Calculated properties

rigid-ion Morse (force field) gives MgSiO3 ilmenite an energy relative to the Pbcn structure of 158.4 meV/atom.
r²SCAN gives In2O3 in Pnma an energy relative to the Pbcn structure of 185.4 meV/atom.
MACE-MPA-0+D3(BJ) (machine-learned potential) predicts that AlTaO4 in C2/m has an energy relative to the Pbcn structure of 22.25 meV/atom.
SevenNet-l3i5 (machine-learned potential) gives t-ZrO2 an energy relative to the Pbcn structure of -13.19 meV/atom.